Computed values

| crystal | space group | functional | result |
|---|---|---|---|
| CaFe2Cl6 | C2/m | HSE06 | computed Eg (direct) 3.41 eV |
| Cs8Ta6O19 | #87 | HSE06 | computed Eg (direct) 5.03 eV; computed band gap including spin-orbit coupling 5.02 eV; computed Eg^dir (with SOC) 5.02 eV |
| Cs2Li2PuO6 | R-3m | HSE06 | computed Eg (direct) 2.50 eV; computed band gap including spin-orbit coupling 2.06 eV; computed Eg^dir (with SOC) 2.06 eV |
| Cs2PaSI5 | I4mm | HSE06 | computed Eg (direct) 2.94 eV; computed band gap including spin-orbit coupling 2.53 eV; computed Eg^dir (with SOC) 2.61 eV |
| Cs2PdPt3O6 | R-3m | HSE06 | computed Eg (direct) 1.44 eV; computed band gap including spin-orbit coupling 0.78 eV; computed Eg^dir (with SOC) 1.31 eV |
| Ba2InAlO5 | #74 | r2SCAN | computed Eg (direct) 2.44 eV |
| Rb2UI5Cl | I4mm | r²SCAN+U | computed Eg (direct) 1.45 eV; computed band gap including spin-orbit coupling 1.36 eV |
| C8H20N2O4 | #2 | HSE06 | computed Eg (direct) 5.49 eV; computed band gap including spin-orbit coupling 5.48 eV |